Calculated properties

r2SCAN+rVV10 run on bare Ru(0001), reaction Ru(dmbd)(CO)3 → Ru(dmbd)(CO)2* + CO* (Ru(dmbd)(CO)3 = tricarbonyl(2,3-dimethylbutadiene)ruthenium) at a full inhibitor layer of acetylacetone (enol) (bound by Hacac → C5H7O2* + ½ H2; 2.5 per nm²), 1.57 nm² cell (remark: not checked against measurements; the inhibitors move aside, over an unknown barrier; the top may be a constrained point on the way into the layer) finished: transition-state energy (relative to the separated reactants) = 1.05 eV
rev-vdW-DF2 run on SiCl2F(ads) on IrSi(011) (b < a < c setting) with outermost Si layer (remark: some starts fell apart, so it may be short-lived) finished: shortest bond from adsorbate Si to surface Ir = 2.28 Å, shortest bond from adsorbate Cl to surface Si = 2.40 Å, F-Si bond length within the adsorbate = 1.61 Å, longest Si-Cl bond length within the adsorbate = 2.29 Å
ωB97X-D3(BJ) run on the gas-phase protolysis Rh(acac)(cod) + HCOOH → Rh(HCOO)(cod) + Hacac, Hacac: acetylacetone (enol), acac: acetylacetonate, cod: 1,5-cyclooctadiene finished: activation entropy at 298 K and 1 bar (from separated reactants, singlet path) = -174.0 J/(mol K), zero-point contribution to the activation enthalpy (from separated reactants, singlet path) = -8.0 kJ/mol
transition-state theory on HSE06-D3(BJ)//r2SCAN+rVV10 run on H-capped silicon (100)-(2×1) surface, one H on each atom of the dimers, reaction Si-H* + HfCp(NMe2)3 → Si-NMe2* + HfH(C5H5)(NMe2)2 (HfCp(NMe2)3 = (cyclopentadienyl)tris(dimethylamido)hafnium), 1.18 nm² supercell, gas pressure 10 Pa (remark: r2SCAN+rVV10 missed its lab check on sticking probabilities; a lower path may exist; with estimated vibrations) finished: log10 of the rate constant of the reaction from the adsorbed state in s⁻¹ (250 °C) = 1.8
r2SCAN+rVV10 run on bare W(110), inhibitor layer of p-toluidine (bound by toluidine → C7H8N* + ½ H2), 1.48 nm² cell, 0.7 molecules per nm² finished: work function = 3.85 eV
r2SCAN+rVV10 run on initially bare Al(111), after adsorbing 4.8 H per nm², reaction H(g) → H(surface), 0.83 nm² cell (remark: this method missed its lab check; a rebuilt layer, which a real surface needn't reach) finished: mean reaction energy (from zero up to this coverage) = -2.18 eV
r2SCAN+rVV10 run on a shorted capacitor of wurtzite AlN (0001) between MoO2-ended SrMoO3(001) electrodes, 8 cation planes thick, cubic perovskite SrMoO3 strained to fit the film, single domain, at the interface that the polarization points toward (remark: not checked against measurements; an electrode reconstructed; an interface reacted) finished: distance from the film's outermost cations to the electrode's first plane = 2.24 Å, buckling of the electrode's first plane = 1.70 Å, Bader charge of the nearer half of the electrode = -6.21 e/nm², mean Bader charge of the film's outermost N = -2.38 e, greatest height of the film's N beyond its outermost cations = -0.46 Å
ωB97M(2)//PBE0-D3(BJ) run on gas-phase reaction Li(nacnac) → Li + nacnac, nacnac: N,N'-dimethyl-2,4-pentanediiminato (remark: not checked against measurements) finished: bond dissociation enthalpy at 298 K = 394.4 kJ/mol
HISS run on Ge dangling bond with two Ge and one O back bonds near the Ge(001)/GeO2 interface, 0.9 Å into the Ge from interface 1, total charge 0, reaction: Ge• + H2 → Ge-H + H (remark: one path at one site in one model; the released atom ends up bonded, not free; not checked against measurements) finished: forward barrier = 1.30 eV
HSE06 on r2SCAN geometries run on low-density non-crystalline InGaZnO4 (mass density 5.53 g/cm³), In atom (neighbours O at 2.06, 2.11, 2.17 and 2.18 Å; nearest metal Ga at 3.01 Å; 1.95 Å from the defect) at an O vacancy (charge +1; the missing O was bonded to 3 In; nearest metals In at 1.9 Å, In at 2.0 Å, In at 2.6 Å, Ga at 2.9 Å and In at 3.1 Å) (remark: not checked against measurements; a learned potential made the glass; this method's Ga and In couplings were 30 to 70% too small in two measured radicals; the isotropic part lacks core polarization; this form is never the stable one in HSE06) finished: isotropic ¹¹⁵In hyperfine coupling = 1535 MHz, principal ¹¹⁵In hyperfine value (smallest in size) = 1471 MHz, principal ¹¹⁵In hyperfine value (middle in size) = 1476 MHz, principal ¹¹⁵In hyperfine value (largest in size) = 1657 MHz
harmonic transition-state theory on optB88-vdW//rev-vdW-DF2 run on formation of one Zn adatom and one surface-bound acac ligand from Zn(acac) adsorbed on Rh(111), acac: acetylacetonate (remark: the same calculation in rev-vdW-DF2 missed its lab check on barriers) finished: log10 of the forward rate constant in s⁻¹ (200 °C) = 8.1, log10 of the forward rate constant in s⁻¹ (300 °C) = 8.8, log10 of the forward rate constant in s⁻¹ (400 °C) = 9.4, log10 of the backward rate constant in s⁻¹ (300 °C, per site at unit coverages) = 9.8
ωB97X-D3(BJ) run on gaseous BMe2(StBu), name: (tert-butanethiolato)dimethylborane finished: Hirshfeld charge on the B atom = 0.12 e, Hirshfeld charge on each methyl ligand = -0.06 e, Hirshfeld charge on the tert-butanethiolato ligand = 0.00 e